DFT results

- bare Cu(100), ordered monolayer of the thiol C7H8S (R-SH → RS* + ½ H2, R = benzyl), 5.26 molecules per nm², 2 per cell: BEEF-vdW on rev-vdW-DF2 geometries (remark: not checked against measurements) work function of the unfunctionalized surface 4.74 eV